Simulation summary

At the RPBE level, H diffusion along the Σ5 (001) twist grain boundary in fcc Cu (remark: the same calculation in r2SCAN missed its lab check) shows a relative stability of substitutional H (energy above the lowest-energy H state there) of 0.51 eV and an E(H_i) − E(most stable H state there) of 0.00 eV.
At the LAK on r²SCAN geometries level, an O atom (bonded to 3 Ga; 2.37 Å from the defect) at an O vacancy holding one H (charge -1; as H on metal; the missing O was bonded to 2 Ga and 1 Zn; nearest metals Ga at 1.4 Å, Ga at 2.0 Å, Zn at 2.0 Å, Ga at 3.3 Å and Ga at 3.5 Å) in amorphous gallium zinc oxide with an atomic Ga:Zn ratio of 1:1 (remark: such values missed their lab check; a learned potential made the glass; metals trap two of the electrons; includes a lasting rearrangement of the glass) shows an electric quadrupole coupling constant C_Q of the O-17 nucleus of 5.42 MHz.
According to TASK on r²SCAN+rVV10 geometries, a shorted capacitor of wurtzite Al0.67Sc0.33N (0001) on Ti-ended TiN(111) and under W(110) (8 cation planes thick, ordered alloy with zigzag chains of the rarer cation, rock-salt TiN and bcc W strained to fit the film, abrupt single-domain model) (remark: not checked against measurements; the bottom electrode is strained by up to 5.6%; such voltages were far off in lab checks, mostly with the wrong sign) has a built-in voltage V_bi (top minus bottom electron barrier, D = 0) of 0.07 V.
At the r2SCAN level, an O atom (neighbours Ga at 1.90 Å (which has 5 O), In at 2.12 Å (5 O), In at 2.14 Å (5 O); 2.47 Å from the defect) at interstitial H (charge -1; as H on metal; nearest metals Ga at 1.6 Å, In at 2.1 Å, Ga at 2.8 Å, Ga at 2.8 Å and Ga at 2.8 Å) in amorphous indium gallium oxide with an atomic In:Ga ratio of 1:2 (remark: such values missed their lab check; a learned potential made the glass; usually not the lowest form at this charge) shows an electric quadrupole coupling constant C_Q of the O-17 nucleus of 3.17 MHz and an asymmetry η_Q of the quadrupole coupling tensor of 0.20.
At the r2SCAN level, an O atom (bonded to 2 In and 1 Ga; 2.44 Å from the defect) at an O vacancy holding two H (charge 0; as two H on metals; the missing O was bonded to 1 In, 1 Ga and 1 Zn; nearest metals Ga at 1.8 Å, Zn at 1.9 Å, In at 2.2 Å, Ga at 3.2 Å and Ga at 3.5 Å) in amorphous InGaZnO_x (In/Ga/Zn molar ratio 3/2/1) (remark: not checked against measurements; a learned potential made the glass; with the core hole its sign may differ) shows an initial-state O 1s binding energy relative to the average for oxygen in the defect-free film of -0.07 eV and an initial-state chemical shift of the O 1s XPS binding energy from the same atom's defect-free value of -0.04 eV.
At the RPBE//r²SCAN+rVV10 level, the reaction Mg (adatom) + In (top layer) → Mg (top layer) + In (adatom) (incorporation of an adatom) on clean InAs(110) (1.57 nm² cell) (remark: not checked against measurements; includes a rearrangement of the surface) shows an incorporation energy, with negative values meaning that incorporation is favored of -0.49 eV.
At the r2SCAN level, an ordered alloy with S substituting for 1 of 16 Ge atoms in Ge [Fd-3m, no. 227] (neutral Ge15S cell of symmetry R3m, in tension along [111], other stresses relaxed) shows an energy relative to the unstrained structure at 15% tensile strain of 120.5 meV/atom, an energy relative to the unstrained structure at 17.5% tensile strain of 156.0 meV/atom, an energy relative to the unstrained structure at 20% tensile strain of 191.9 meV/atom and an energy relative to the unstrained structure at 22.5% tensile strain of 226.3 meV/atom.
According to RPBE//rev-vdW-DF2, the reaction Rh(cod)(Cp)* → Rh(Cp)* + cod* on Rh(211) precovered with 7.9 O per nm² (1.78 nm² cell, cod: 1,5-cyclooctadiene) (remark: DFT didn't follow the whole path; the top lies below the separated reactants or products) has an E_TS relative to the gas-phase reactant of 1.54 eV.